Simulation summary

According to DFT (PBE), BaO6SrTi2 in P4/mmm (uniaxial strain ∥ [001]: +0.75%) has an electron band mass of 0.59 m_0. At the PET-OMat-S (machine-learned potential) level, ClCs2PSn in P-6m2 (remark: without LO-TO splitting) shows a maximum zone-center phonon frequency (no LO-TO splitting) of 212 1/cm. At the PET-OMat-S (machine-learned potential) level, FeSe in P63/mmc (remark: doubtful: it includes the strain energy of another functional's geometry) shows a heat of formation of -0.03 eV/atom. Experiment gives it a formation enthalpy of -75 kJ/mol (NiAs type, 298 K). At the MACE-MPA-0 (machine-learned potential) level, CoMn2NiP2 in Pmn21 (biaxially strained by +1.5% in the (001) plane) shows a strain energy of 4.108 meV atom⁻¹ and an average in-plane stress (tensile positive) of 3.742 GPa. At the PET-MAD-S 1.6+D3(BJ) (machine-learned potential) level, In3SSeTe in Cm (biaxially strained by +2% in the (100) plane) shows a strain energy of 3.212 meV atom⁻¹ and an average in-plane stress (tensile positive) of 0.805 GPa. At the DFT (PBE) level, Cu7InO4 in C2/m (biaxially strained by +1.2% in the (001) plane) shows a directionally averaged hole effective mass (harmonic mean) of 1.395 m_0. At the DFT (PBE) level, Al2Fe6Y3 in Im-3m shows a cell parameter a of 9.013 angstrom. According to DFT (PBE), BiK2NbO6 in P4/mmm (remark: doubtful) has a density of states within about 0.2 eV of the Fermi energy of 0.134 states/eV per atom.